## Hg5S4Se in R3m
Stillinger-Weber (force field) results
mean atomic volume: 25.7 Å^3/atom

## Ta<sub>5</sub>TiC<sub>6</sub> in Cmmm, uniaxial strain ∥ [100]: -0.75%
PBEsol results
mean atomic volume: 10.7 Å^3/atom